First-principles data

r2SCAN+rVV10 run on clean (0001) facet of Ru, reaction Ru(EtCp)2 → C14H17Ru* + H* (by C-H scission; Ru(EtCp)2 = bis(ethylcyclopentadienyl)ruthenium) at a full inhibitor layer of chlorotrimethylsilane (bound by SiMe3Cl → SiC3H8Cl* + ½ H2; 1.9 per nm²), less one molecule per cell,, 1.57 nm² periodic slab model (remark: an unconfirmed saddle; the inhibitors move aside, over an unknown barrier; the reference layer relaxed to a lower form) finished: TS bond length of the reacting C–H pair = 1.48 angstrom, TS bond length of the reacting H–Ru pair = 1.70 angstrom, TS bond length of the reacting C–Ru pair = 2.13 angstrom
r2SCAN+rVV10 run on clean (110) facet of W, reaction Mo(PhEt)2 → C16H19Mo* + H* (by C-H scission; Mo(PhEt)2 = bis(ethylbenzene)molybdenum) at a full inhibitor layer of 3-hexyne (bound by hexyne → C6H9* + ½ H2; 3.4 per nm²), 1.48 nm² periodic slab model finished: TS bond length of the reacting C–H pair = 1.68 angstrom, TS bond length of the reacting H–W pair = 1.84 angstrom, TS bond length of the reacting C–W pair = 2.56 angstrom
r2SCAN+rVV10 run on clean (111) facet of Cu, reaction Zr(NMe2)4 → C8H23N4Zr* + H* (by C-H scission; Zr(NMe2)4 = tetrakis(dimethylamido)zirconium) at a full inhibitor layer of acetic acid (bound by AcOH → C2H3O2* + ½ H2; 6.7 per nm²), less one molecule per cell,, 1.48 nm² periodic slab model (remark: an unconfirmed saddle; the inhibitors move aside, over an unknown barrier) finished: TS bond length of the reacting C–H pair = 1.67 angstrom, TS bond length of the reacting H–Cu pair = 2.83 angstrom, TS bond length of the reacting C–Cu pair = 4.13 angstrom
r2SCAN+rVV10 run on bare TiN(100) slab, reaction Mo(PhEt)2 → C16H19Mo* + H* (by C-H scission, on the surface's metal atoms; Mo(PhEt)2 = bis(ethylbenzene)molybdenum) at a full inhibitor layer of bis(dimethylamino)dimethylsilane (bound by SiMe2(NMe2)2 → SiC4H12N* + C2H6N*; 1.1 per nm²), 1.78 nm² periodic slab model finished: TS bond length of the reacting C–H pair = 1.68 angstrom, TS bond length of the reacting H–Ti pair = 2.88 angstrom, TS bond length of the reacting C–Ti pair = 2.34 angstrom